Simulation summary

1. Ruddlesden-Popper SrLa2Al2O7 [I4/mmm]: HSE06 with spin-orbit coupling where it matters, over all directions me* 0.75 m_0
2. rhombohedral Er4S3 [R-3m]: DFT (r2SCAN) density 8.21 g/cm³, decomposition energy (negative if stable) 19 meV per atom, D(EF) 0.35 per eV per atom
3. Hf5N4 [C2/m], no spin: DFT (r2SCAN) ΔHf -1.7 eV atom⁻¹
4. K3ScSb2 [Ibam]: r²SCAN+rVV10 magnetic moment per atom 0.0 μB per atom
5. orthorhombic V7CoCu8O32 [Fmm2]: r²SCAN+U+rVV10 ΔHf -1.4 eV atom⁻¹
6. monoclinic Nb3GaO9 [C2/c]: hybrid DFT (HSE06) calculated minimum direct band gap 5.06 eV
7. Hf3N [Cmmm]: DFT (r2SCAN) ΔHf -1.0 eV atom⁻¹
8. rhombohedral TiHf12N7 [R-3], interstitial Co: DFT (r2SCAN) Eb of one added Co atom -1.48 eV, excess volume of the cell with one added Co atom over the pristine cell 13.7 Å3, change in total magnetic moment of the cell on adding one Co atom 0.00 Bohr magnetons